| Crystal | Space group | Theory | Volume [Å³/atom] |
|---|---|---|---|
| AgIrS2 | R-3m | HSE06 | 20 |
| Er2HfS5 | Pnma | r2SCAN+rVV10 | 20 |
| Ti2V3O10 | Pmn21 | HSEsol | 10 |
| NaNiO2 | C2/m | r2SCAN+U | 10 |